DFT results

Q: What does ωB97X-D3(BJ) give for gaseous SiH3Cl⁻ (doublet, anion of: chlorosilane) (remark: the ion is at best metastable)?
A: The max. Hirshfeld spin on any one H atom is 0.11 and the Hirshfeld spin population on the Cl atom is 0.19.

Task: estimate the ωB97M-V/SMD//B3LYP-D4 result for the aqueous GeCl(OH)2-OGeH3 + HF reaction (Ge–O cleavage, GeO2 cluster model) (3 further explicit waters, etchant at 1 mol/L, associative path) (remark: this method missed its lab check).
Answer: Gibbs free energy barrier at 25 °C (largest rise from the reactants or any preceding minimum) 32.4 kJ/mol, base-10 logarithm of the per-bond Eyring rate in s⁻¹ at 25 °C and an etchant concentration of 1 mol L⁻¹ 7.1 and per-bond log_10(k_TST/L mol⁻¹ s⁻¹) at 25 °C in the dilute limit 7.1

Task: estimate the LAK on r2SCAN geometries result for a Zn atom (bonded to 4 O; 3.19 Å from the defect) at interstitial H (charge +1; as a hydroxyl; nearest metals Zn at 2.4 Å, Zn at 2.4 Å, Zn at 2.5 Å, Ga at 2.6 Å and Ga at 2.7 Å) in non-crystalline Ga-Zn oxide of metal composition Ga:Zn = 1:1 (remark: such values missed their lab check; a learned potential made the glass; includes a lasting rearrangement of the glass).
Answer: ⁶⁷Zn C_Q 25.8 MHz

Task: estimate the HSE result for arsenic on the antimony site (As_{Sb}) in InSb (with the pure elements as reservoirs) (remark: an unsure finite-size correction; not checked against measurements).
Answer: midgap formation energy -0.15 eV, defect charge state q (EF at midgap) 0.00 e and defect formation energy ΔHD,q (q = 0, EF = EV) -0.15 eV

Q: What does HSE give for P42/nmc-phase ZrO2 with 3.12% Y and 3.12% Sc cation substitution, compensated by vacancies on 1.56% of the O sites (stress-free, one quasi-random Zr30YScO63 cell) (remark: not checked against measurements)?
A: The smallest pseudocubic lattice constant is 5.083 Å, the intermediate pseudocubic lattice parameter is 5.083 Å and the longest edge of the pseudocubic cell is 5.184 Å.

Q: What does transition-state theory on rev-vdW-DF2//r2SCAN+rVV10 give for isopropanol adsorbed on clean Ru(0001) (1.01 nm² cell, gas at 10 Pa) (remark: this method missed its lab check on desorption)?
A: The log10 of the fractional coverage of physisorbed or chemisorbed intact molecules in equilibrium with the gas at 250 °C, not counting reactions is -4.3.

Q: What does rev-vdW-DF2 on r2SCAN+rVV10 geometries give for the reaction Si-O + HF → Si-F + H-O of one molecule with one Si-O bond in BSG (Si30B8O72, B:Si = 4:15) (at one 1.63 Å bond picked for a low transition state, with the attacked Si bonded to 4 O, and the leaving O to 2 Si at an angle of 133° to the bond) (remark: barely checked against measurements; the glass is a bond-switching model; probably about 0.2 eV too low, to judge by coupled cluster on molecules)?
A: The TS energy (relative to the isolated molecule and bare glass) is 0.60 eV and the ETS − E(lowest state of the molecule beside the bond) is 1.08 eV.

Q: What does r2SCAN-D4//ωB97X-D3(BJ) give for the gas-phase dissociative ionization e⁻ + HfCl2(NMe2) → HfCl2 + NMe2⁺ + 2 e⁻ (remark: not checked against measurements; a ground state's spin is unsure; the ion is taken intact, though it has a lower isomer)?
A: The Eth (thermochemical, 0 K) is 12.77 eV.

Task: estimate the HSE06 on r2SCAN geometries result for an O atom (bonded to 2 In and 1 Ga at 1.84 to 2.14 Å) in low-density a-InGaZnO4 (ρ = 5.24 g/cm³) (defect-free, quenched sample 1) (remark: such values missed their lab check; a learned potential made the glass; the sign means little, as η is near 1).
Answer: NQCC C_Q for ¹⁷O 4.79 MHz

Q: What does HSE06+rVV10 on r2SCAN+rVV10 geometries give for Ca single atom on freestanding 1H-MoS2 (monolayer) with a 21.8° tilt grain boundary of 5-7 dislocation cores and S-S bonds (where it lands, in a periodic sheet of 120 atoms) (remark: the cell has a second, opposite boundary; the spin state depends on the k-mesh)?
A: The highest occupied level relative to vacuum on the atom side is -5.25 eV and the lowest unoccupied molecular orbital (LUMO) energy with respect to the vacuum on the atom's side of the sheet is -4.86 eV.

Task: estimate the scalar-relativistic Hartree-Fock result for an isolated F⁰–Kr⁰ atom pair (lowest electronic state found, relative to the separate atoms) (remark: not checked against measurements).
Answer: V(r = 0.45 Å) 915.9 eV, V(r = 0.5 Å) 682.1 eV, V(r = 0.6 Å) 400.3 eV, V(r = 0.7 Å) 238.2 eV, V(r = 0.8 Å) 140.0 eV and V(r = 0.9 Å) 83.02 eV

Q: What does RPBE//r2SCAN+rVV10 give for the removal of one surface atom as MoF6(g) on F-covered Mo(100) at a coverage of 20.2 F atoms/nm², starting from the clean surface (0.79 nm² cell) (remark: not checked against measurements; a rebuilt layer, which a real surface needn't reach; an upper bound; r2SCAN+rVV10's magnetism here may be an artefact)?
A: The removal energy of the most easily removed site found, with surface species providing any ligands is 0.22 eV.